Computed values

## VW4 [Fmmm]
PET-OMAD-S (machine-learned potential) results
remark: without LO-TO splitting
highest phonon wavenumber at q = 0 (without LO–TO splitting): 271 1/cm